Simulation summary

1. HgCd2Mg3Se6 in P3m1, under 4 GPa pressure: ωB97X calculated bandgap energy 6.11 eV
2. CoTi in P4/mmm, at the lattice parameters of TiIr: r2SCAN-L net magnetic moment μ 0.45 Bohr magnetons per atom
3. MnRb3Cl5 in I4/mcm: HSE formation enthalpy -1.94 eV per atom
4. Al4Co3Pt in Im-3m: LDA density of states within about 0.2 eV of the Fermi energy 0.602 states/eV per atom, spin polarisation near the Fermi level 23.83 %, largest single-site spin moment (m_max) 0.320 Bohr magnetons
5. PdNi5Te6Se2 in R3m, +2% biaxial strain in the (0001) plane: GAM density of states within about 0.4 eV of the Fermi energy 0.657 states/eV per atom
6. Mn2NbB4 in Immm: r²SCAN (remark: doubtful: it includes the strain energy of another functional's geometry) formation enthalpy -0.60 eV per atom
7. BaSrIrMg in R3m: r²SCAN a 4.549 Å, lattice parameter c 25.09 Å, density 4.891 g/cc, avg. NN distance r_NN 2.975 Å, distance from barium to the closest atom in its first coordination shell 3.373 Å, longest Ba bond length in the first coordination shell 3.399 Å
8. ordered WSe1.5Te0.5 in R3m: rVV10 density 8.963 g/cc, avg. NN distance r_NN 2.610 Å, a 3.414 Å, lattice parameter c 40.31 Å, mean distance between the tungsten site and the 6 closest atoms 2.625 Å
9. Ti2Co3Ni2Al3 in P4mm: r²SCAN density of states within about 0.2 eV of the Fermi energy 0.465 states/eV per atom, spin polarisation near the Fermi level 34.74 %, largest single-site spin moment (m_max) 1.397 Bohr magnetons
10. Bi5SbS4Te5 in P3m1, -1% biaxial strain parallel to (0001): r2SCAN+D3(BJ) volume per atom 30.1 A^3/atom
11. Cd6S2Se3Te in Cm, +1.6% biaxial strain in the (001) plane, other dimensions held: HSE avg. NN distance r_NN 2.638 Å, distance from selenium to the closest atom in its first coordination shell 2.645 Å, longest Se bond length in the first coordination shell 2.726 Å
12. Ga3Al5P7As in R3m, -0.75% biaxial strain in the (0001) plane: GGA-PBEsol hole effective mass (harmonic mean over directions) 0.364 m_0, total energy per atom referenced to zero strain 1.434 meV/atom, average in-plane stress (σ_xx + σ_yy)/2 (tensile > 0) -1.430 GPa
13. tetragonal H4NI: r2SCAN+D3(BJ) elastic tensor component C33 26.13 GPa, elastic tensor component C44 7.37 GPa, ν_H 0.244
14. kyanite (Al2SiO5), -3.6% biaxial strain parallel to (100): HSE calculated minimum direct band gap 8.284 eV [experiment: unstrained Al2SiO5 (kyanite, P-1): band gap 9.4 eV (300 K, normal-incidence specular reflectance)]
15. Sc2GeTe4 in Fd-3m: GGA-PBEsol calculated bandgap energy 0.40 eV
16. AlNb2TiC2 in P63/mmc: MACE-MPA-0 (machine-learned potential) volume per atom 13.2 A^3/atom
17. C4H3IN2 in Pnma: PET-MAD-S 1.6+D3(BJ) (machine-learned potential) formation enthalpy 0.05 eV per atom
18. NiS2 in P63mc, -3.6% uniaxial strain along [11-20]: rVV10 density of states within about 0.2 eV of the Fermi energy 0.381 states/eV per atom, total energy per atom referenced to zero strain 9.755 meV/atom, axial stress under uniaxial loading (tensile positive) -5.210 GPa
19. In3Ru7 in C2/m: r2SCAN+SOC (remark: doubtful: it includes the strain energy of another functional's geometry) formation enthalpy 0.26 eV per atom
20. BiLuSr2O6 in C2/m: MACE-MPA-0 (machine-learned potential) lowest ω_opt(Γ) (< 0 if imaginary) 67.33 cm-1
21. InGaAl8As4P6 in Pm, +0.75% biaxial strain in the (001) plane: HSE volume per atom 22.1 A^3/atom
22. Pt3IrW4 in Fmm2: r²SCAN formation enthalpy -0.26 eV per atom
23. Ti2ZrSrO7 in C2: HSE06+BSE electron–hole binding energy of the lowest direct excitonic state 1.077 eV, E_opt (first bright exciton) 4.741 eV, index of refraction n at a wavelength of 589 nm accounting for electron-hole attraction 2.124
24. aluminum telluride in Imm2: GGA-PBEsol hole effective mass (harmonic mean over directions) 0.638 m_0